Calculated properties

Q: What does HSE06 give for AlRuMg in Amm2?
A: The theoretical energy band gap is 0.0 eV.

Task: estimate the HSE06+D3 result for AsS2 in C2/m (on the lattice of SbS2).
Answer: mean NN distance 2.146 Å and mean bond length between the As site and its 5 nearest neighbours 2.566 Å

Task: estimate the PBEsol+SOC result for U$_{4}$Te$_{3}$O$_{4}$ in I4/mmm (+4.5% strain applied along the [001] axis).
Answer: magnetic moment 0.7 Bohr magnetons per atom

Task: estimate the r2SCAN result for BiSn$_{2}$LaO$_{6}$ in R$\bar{3}$.
Answer: a 6.422 Å, cell length c 14.01 Å, D$_{calc}$ 6.784 g/cm³, mean NN distance 2.177 Å, minimum first-shell distance around Sn 2.236 Å and longest Sn bond length in the first coordination shell 2.236 Å

Q: What does r2SCAN give for CdI2-type SiS2 in P-3m1 (at 4 GPa)?
A: The directionally averaged hole effective mass (harmonic mean) is 0.542 m_0.

Task: estimate the r2SCAN result for Cu$_{4}$SiGeTe$_{6}$ in Cm (-0.8% (100) biaxial strain).
Answer: atomic volume 26 Å^3/atom

Q: What does PBEsol give for InAl4P4Sb in R3m (+3% biaxial strain in the (0001) plane, other dimensions held)?
A: The directionally averaged hole effective mass (harmonic mean) is 0.262 m_0, the energy relative to the unstrained structure is 21.36 meV per atom and the average in-plane normal stress (+ tensile, − compressive) is 4.670 GPa.

Task: estimate the r2SCAN result for USbBi in P4/nmm.
Answer: density of states within about 0.4 eV of the Fermi energy 1.001 states/eV per atom and largest on-site spin moment 2.299 Bohr magnetons

Task: estimate the r2SCAN result for Sn$_{3}$Au$_{4}$La in P4/mmm.
Answer: D$_{calc}$ 11.19 g/cm³, mean NN distance 2.821 Å, a 4.810 Å, cell length c 8.231 Å and average first-shell bond length around the Sn site 2.769 Å

Q: What does PET-OMAD-S (machine-learned potential) give for W$_{2}$GePt$_{3}$ in Cm?
A: The lowest optical phonon frequency at Γ (imaginary shown as negative) is 71.95 cm⁻¹.

Q: What does HSE06 give for Co4Ni4N in I4/mmm (+3.6% uniaxial strain along [001]) (remark: doubtful)?
A: The atomic volume is 11 Å^3/atom.

Task: estimate the HSE06+BSE result for MgSr$_{2}$O$_{2}$I$_{2}$ in C2/m (-1% (001) biaxial strain).
Answer: index of refraction n at a wavelength of 589 nm accounting for electron-hole attraction 2.196

Task: estimate the PBEsol+SOC result for NiCo$_{6}$Ru in P4/mmm.
Answer: theoretical energy band gap 0.0 eV

Q: What does HSE06+D3(BJ) give for Zr$_{2}$Hf$_{2}$Se$_{7}$Te in Cm (-1% strain applied along the [001] axis)?
A: The theoretical minimum direct band gap is 0.404 eV.

Task: estimate the rev-vdW-DF2 result for CrSCl (chromium sulfide chloride) in Pmmn (+0.5% (001) biaxial strain).
Answer: longest Cl bond length in the first coordination shell 2.362 Å and ε$_{zz}$ (z normal to the (001) plane) -0.503 %

Q: What does LDA give for TlCs$_{2}$Cl$_{5}$ in I4mm?
A: The elastic-constant Debye temperature T$_{D}$ is 119.1 K.

Q: What does HSE12s give for CrCaBr$_{6}$ in R$\bar{3}$?
A: The magnetic moment is 0.2 Bohr magnetons per atom.

Task: estimate the LAK result for PdCoSi$_{2}$ in Pmc2$_{1}$ (lattice fixed to that of PtPdSi$_{2}$).
Answer: density of states within about 0.2 eV of the Fermi energy 0.321 states/eV per atom

Task: estimate the PBEsol+DMFT result for Ni$_{2}$VZrSi$_{4}$ in P4mm.
Answer: largest paramagnetic-state d-shell local moment at long times 0.269 Bohr magnetons, maximum instantaneous local moment of a d shell 1.869 Bohr magnetons and quasiparticle mass renormalisation 1.250

Q: What does HSE06 give for Lu$_{6}$CN$_{2}$ in C2/m?
A: The density of states within about 0.2 eV of the Fermi energy is 0.410 states/eV per atom.

Task: estimate the OFR2 result for CsCl-type cobalt monosilicide in Pm$\bar{3}$m (+0.5% strain applied along the [111] axis).
Answer: theoretical energy band gap 0.0 eV

Q: What does r2SCAN+D3(BJ) give for XeF$_{2}$ (xenon difluoride) in Fm$\bar{3}$m (remark: doubtful: a missing or small moment may come from starting with too little spin, or none)?
A: The ΔE$_{f}$ is 0.3 eV/atom.
In the lab, XeF2 (solid, I4/mmm) shows a formation enthalpy of -164 kJ/mol (298 K).

Q: What does rev-vdW-DF2 give for Ge$_{2}$PbSe$_{2}$Te$_{2}$ in C2/m?
A: The theoretical energy band gap is 0.0 eV.

Q: What does r2SCAN give for Bi2K2RbFr3 in P3m1, no. 156 (fixed Cs3RbK2Bi2 cell)?
A: The mean NN distance is 3.820 Å and the mean bond length between the Fr site and its 11 nearest neighbours is 4.161 Å.